Computed values

Within CCSD(T)//PBE0-D3(BJ), the gas-phase reaction Al(OiPr)3 → Al(OiPr)2 + OiPr (remark: not checked against measurements) is found to have a bond-breaking enthalpy at 298 K of 493.3 kJ mol⁻¹.
Within r²SCAN-D4//PBE0-D3(BJ), the gas-phase reaction Fe(CO)4(PF3) → Fe(CO)4 + PF3 (remark: this method missed its lab check; a ground state's spin is unsure) is found to have a bond-breaking enthalpy at 298 K of 170.3 kJ mol⁻¹.
the gas-phase reaction Sn(C5Me5)2 → Sn(C5Me5) + C5Me5 was studied in ωB97M-V//PBE0-D3(BJ) (remark: not checked against measurements), where its bond-breaking enthalpy at 298 K equals 234.1 kJ mol⁻¹, its reaction Gibbs free energy at 298 K and 1 bar equals 172 kJ mol⁻¹, its reaction Gibbs free energy at 500 K and 1 bar equals 127 kJ mol⁻¹ and its reaction Gibbs free energy at 700 K and 1 bar equals 82 kJ mol⁻¹.
the gas-phase reaction CHBr3 → CHBr2 + Br was studied in PBE0-D3(BJ), where its bond-breaking enthalpy at 298 K equals 241.3 kJ mol⁻¹ and its reaction entropy change at 298 K, 1 bar equals 149 J/(mol K).